Computed values

GGA-PBE predicts that the (001) surface of TiB (titanium monoboride) (No. 62) (4.6 Å film) has a work function of 3.83 eV.